{"compound": "PtSnSeS2", "space_group": "C2/m, No. 12", "method": "rVV10", "atomic volume [Å3/atom]": 25.4}
{"compound": "In2GaAl2Sb5", "space_group": "R3m, No. 160", "system": "pressure: 1 GPa", "method": "DFT-r2SCAN", "remark": "without LO-TO splitting", "top zone-centre optical mode [1/cm]": 328}
{"compound": "Cs6H4IBr", "space_group": "C2/m, No. 12", "method": "DFT-PBEsol", "εs": 8.4}
{"compound": "In3AsS3", "space_group": "Cm, No. 8", "system": "uniaxial strain ε = +4.5% along [001]", "method": "DFT-PBEsol", "lowest optical phonon frequency at Γ (imaginary shown as negative) [1/cm]": 28.38}